HSE run on CuZn2F8 [C2/m] finished: computed band gap Eg = 0.0 eV
r2SCAN+rVV10 run on FrLaZnTe₃ [Cmcm] finished: mean atomic volume = 39 Å3/atom
r2SCAN + SOC run on Na2Ca3B5O8(SO4)2(OH)2Cl [C2/c] finished: valence-band spin splitting Δv = 0.00 meV, VB spin-splitting coefficient α = 0.00 eV Å, spin-orbit-induced spin splitting in the conduction band = 0.00 meV, linear spin-splitting coefficient of the conduction band = 0.00 eV Å
r²SCAN run on Dy₆Zn₂₃ [Fm-3m] finished: imaginary part of the interband dielectric function at 0.5 eV = 53, imaginary part of the interband dielectric function at 0.75 eV = 46, imaginary part of the interband dielectric function at 1 eV = 43, imaginary part of the interband dielectric function at 1.25 eV = 43, imaginary part of the interband dielectric function at 1.5 eV = 39, imaginary part of the interband dielectric function at 2 eV = 25
r²SCAN run on Cs₂PbCdF₆ [Fm-3m] finished: electron occupation of the 5p subshell per cesium atom = 5.9, occupied Cs 5p band centre relative to the VBM = -6.74 eV, electron occupation of the 6s subshell per lead atom = 1.8, occupied Pb 6s band centre relative to the VBM = -4.91 eV, electron occupation of the 6p subshell per lead atom = 0.7, occupied Pb 6p band centre relative to the VBM = -4.02 eV
r²SCAN run on NiPd5 [R32] finished: average QTAIM charge of Ni = 0.41 e, average QTAIM charge of Pd = -0.08 e
r²SCAN run on Ho₂Ru₃Ge₅ [Ibam] finished: imaginary part of the interband dielectric function at 3 eV = 16, imaginary part of the interband dielectric function at 5 eV = 12
r²SCAN run on Ca₂RuPt₃Si₄ [P-4m2] finished: 450 nm reflectance = 52 %, 550 nm reflectance = 59 %, 633 nm reflectance = 58 %, 650 nm reflectance = 58 %
r2SCAN+U run on Mg3MnO4 [Cmmm] finished: single-crystal elastic constant C11 = 328 GPa, single-crystal elastic constant C12 = 107 GPa, single-crystal elastic constant C13 = 64.5 GPa, single-crystal elastic constant C22 = 285 GPa, single-crystal elastic constant C23 = 102 GPa, single-crystal elastic constant C33 = 320 GPa
r2SCAN+rVV10 run on La5As4S [Immm] finished: plasma frequency = 2.94 eV, square root of the mean-square Fermi velocity = 6.36 ×10⁵ m/s, resistivity–mean free path product (ρλ) = 37.6 ×10⁻¹⁶ Ω m², minimum plasma energy ħω_p = 2.77 eV, largest intraband plasma frequency = 3.07 eV, product of resistivity and electron mean free path along the most favourable axis = 33.8 ×10⁻¹⁶ Ω m²
r²SCAN run on Zr₇Pd₃ [P6₃mc] finished: Zr-4d N(EF) per eV per Zr atom = 1.06, Pd-4d N(EF) per eV per Pd atom = 0.15
r2SCAN+rVV10 run on Tl3Re2NBr10 [I4/mmm] finished: conduction-band density-of-states effective mass = 4.6 m₀, effective density of states for electrons at T = 300 K = 2.5e+20 cm^-3, energy distance to the next-lowest conduction band with the same spin orientation = 0.00 eV, hole eff. mass = 5.1 m₀, valence-band density-of-states effective mass = 5.2 m₀, effective density of states for holes at T = 300 K = 3e+20 cm^-3
r²SCAN run on K₃Ba₂AmO₆ [C2/m] finished: conduction-band density-of-states effective mass = 7.3 m₀, effective density of states for electrons at T = 300 K = 4.9e+20 cm^-3, energy distance to the next-lowest conduction band with the same spin orientation = 0.01 eV, E_CBM(opposite spin) − E_CBM = 1.65 eV, hole eff. mass = 7.4 m₀, valence-band density-of-states effective mass = 9.1 m₀
r2SCAN+rVV10 run on KTlSiS3 [C2/m] finished: mean atomic volume = 26 Å3/atom
r²SCAN run on MgPtAu₄ [C2/c] finished: imaginary part of the interband dielectric function at 0.5 eV = 89, imaginary part of the interband dielectric function at 0.75 eV = 41, imaginary part of the interband dielectric function at 1 eV = 21, imaginary part of the interband dielectric function at 1.25 eV = 15, imaginary part of the interband dielectric function at 1.5 eV = 13, imaginary part of the interband dielectric function at 2 eV = 12
r2SCAN+rVV10 run on HgIn₃F₃ [P2₁/m] finished: perceptual lightness L* = 69, a* value = 0.00, colour coordinate b* = -9, C* = 9
r2SCAN+rVV10 run on BaAgBi [P6₃/mmc] finished: dNN(Ag–Bi) = 2.86 Å, dNN(Ba–Ag) = 3.67 Å
r²SCAN run on Ag3Zn4F12 [Im-3] finished: avg. Bader vol. (Ag) = 16.7 Å^3, avg. Bader vol. (Zn) = 8.4 Å^3, avg. Bader vol. (F) = 12.8 Å^3
r²SCAN run on LaMgSn2 [I-42m] finished: perceptual lightness L* = 81, a* value = 0.00, colour coordinate b* = 1, C* = 1
r²SCAN run on Ca₂La₃Ge₃ [P6₃/mcm] finished: bulk modulus K = 51 GPa
r²SCAN run on Ti₃Cu₂Au₂ [I4/mmm] (remark: metallic, and in good metals electrons carry most of the heat) finished: Pugh's ratio B/G = 2.21, speed of longitudinal sound waves = 4.93 km/s, shear-wave speed cs = 2.62 km/s, Debye sound velocity vD = 2.93 km/s, Debye temperature θD = 352 K, minimum lattice contribution to the thermal conductivity = 0.92 W/(m K)
r2SCAN shifted to the HSE06 gap run on LaCuSnS₃ [P2₁/m] finished: computed offset of the absorption onset above the band gap = 0.45 eV, direct absorption edge (α = 10 μm⁻¹) = 2.56 eV, direct optical absorption coefficient α at λ = 589 nm = 2.6 per μm, limiting efficiency of a 0.5-micrometre-thick solar cell based on the direct absorption spectrum = 18.2 %
r2SCAN+U run on CaAg₂NiF₆ [Pmmn] finished: mean combined spin moment of each Ni atom and the polarization it induces = 2 μB
r²SCAN run on Ti₃InN [C2/m] (remark: metallic, and in good metals electrons carry most of the heat) finished: Pugh's ratio B/G = 2.01, speed of longitudinal sound waves = 6.25 km/s, shear-wave speed cs = 3.42 km/s, Debye sound velocity vD = 3.82 km/s, Debye temperature θD = 461 K, minimum lattice contribution to the thermal conductivity = 1.2 W/(m K)
r2SCAN+rVV10 run on La₄AsN₂Te₂ [C2/m] finished: electron effective mass in a direction tilted 6 degrees from the c axis = 2.2 m₀, electron effective mass along the b axis = 7.8 m₀, effective mass of conduction electrons along a direction inclined 6° to the reciprocal lattice vector a* = 11 m₀
r²SCAN run on Th₃SnC [Cmcm] finished: imaginary part of the interband dielectric function at 0.5 eV = 66, imaginary part of the interband dielectric function at 0.75 eV = 56, imaginary part of the interband dielectric function at 1 eV = 46, imaginary part of the interband dielectric function at 1.25 eV = 29, imaginary part of the interband dielectric function at 1.5 eV = 23, imaginary part of the interband dielectric function at 2 eV = 21
r2SCAN+U run on Na₃Ni(CO₃)(PO₄) [P2₁/m] finished: effective mass of holes normal to the (100) plane = 12 m₀, hole effective mass along b = 30 m₀
r²SCAN run on YPt₇Sb₂ [I4/mmm] finished: absorption cross section per unit volume of a small sphere in water from 400 to 700 nm = 13 μm²/μm³, absorption cross section per unit volume of a small sphere in water from 700 to 1350 nm = 4.4 μm²/μm³
r²SCAN run on ScRhIr₆ [Fm-3m] finished: bulk modulus K = 309 GPa
r2SCAN+rVV10 run on Rb₂Tl₃I₅ [C2/m] finished: average QTAIM charge of Rb = 0.83 e, average QTAIM charge of Tl = 0.58 e, average QTAIM charge of I = -0.68 e
r²SCAN run on LaPdCu [P-6m2] finished: g(EF) = 0.60 per eV per atom
r2SCAN+rVV10 run on MoTeSe [P63mc] finished: energy spacing of the two uppermost valence bands = 0.09 eV